Simulation summary

With RPBE, we obtain for diffusion of Al along the Rh(111)–β-Si3N4(0001) coincidence boundary (matched at 25:3 surface cells, rotated by 30°, Si3N4 strained by 2% and 2%) (remark: the same calculation in r2SCAN missed its lab check; an idealized interface) a migration barrier of the pair of substitutional Al and a vacancy on Rh sites (along [-101]) of 1.70 eV, a migration barrier of the pair of substitutional Al and a vacancy on Rh sites (along [1-21]) of 1.70 eV, a migration barrier of the Al interstitial or interstitialcy (along [-101]) of 1.96 eV and a migration barrier of the Al interstitial or interstitialcy (along [1-21]) of 1.96 eV.